crystal  space group  theory  crystal density [g/cm³]  energy relative to competing phases [meV atom⁻¹]  E_coh per atom [eV/atom]  measured
rhombohedral RbSn₂(PO₄)₃  R3̄  r²SCAN  4.17  -36  5.15  density = 4.187 g/cm³ (NASICON type, single crystal, 298 K, X-ray density, single-crystal X-ray diffraction)